Computed values

- Sr2RuN2 (space group I4/mmm), on the lattice of Ba2RuN2: DFT-r2SCAN mean nearest-neighbour (NN) spacing 2.246 Å, average Sr-site bond length (5 nearest neighbors) 2.932 Å
- PtSnHfSe$_{5}$S (space group P1): DFT-r2SCAN (remark: doubtful: it includes the strain energy of another functional's geometry) ΔH$_{mix}$ relative to HfSnPtS$_{6}$ (P312) and HfSnPtSe$_{6}$ (P312) -3.208 meV per atom
- Al2B3N5 (space group Imm2), +2% biaxial strain in the (001) plane: HSE06+BSE BSE refractive index at 589 nm 2.197
- Ga$_{3}$Cu$_{2}$La (space group P6/mmm), +1.6% biaxial strain in the (10-10) plane, other dimensions held: r²SCAN+SOC DOS within ~0.2 eV of E$_{F}$ 0.287 states/eV per atom, strain energy per atom 6.101 meV per atom, mean biaxial stress (tension positive) 3.394 GPa
- K$_{2}$RbOCl (space group P4/mbm): DFT-HSE06 heat of formation -1.40 eV atom⁻¹
- AlGa$_{3}$N$_{3}$Sb (space group Cm): DFT-HSE06 lowest optical phonon frequency at Γ (imaginary shown as negative) 116.0 1/cm
- Ga5AlP6 (space group P3m1): DFT (LDA) cell volume per atom 19.7 Å^3/atom
- CuZnP (space group P-62m): r²SCAN+rVV10 DOS within ~0.2 eV of E$_{F}$ 0.269 states/eV per atom